First-principles data

AlN, pair made of a nitrogen vacancy and calcium substituting for aluminum, charge -1, spin 1/2, about C1 symmetry, nucleus: Al with 3 N at 1.88 to 1.92 Å, with the most spin by HSE06 (remark: the isotropic part lacks core polarization) -> principal ²⁷Al hyperfine coupling of smallest magnitude 351 MHz, ²⁷Al principal hyperfine constant Aii (middle in magnitude) 352 MHz, ²⁷Al principal hyperfine constant Aii (largest in magnitude) 431 MHz